compound & symmetry & case & functional & remark & result \\
\hline
HgBrI & Cmc2_1 & at 2 GPa & vdW-DF-C09 & doubtful & volume 29.6 Å3/atom \\
Pu2O2S (plutonium(III) oxysulfide) & P-3m1 & uniaxial [0001] strain of +2.4% & optPBE-vdW & - & net spin moment 2.00 μB per atom \\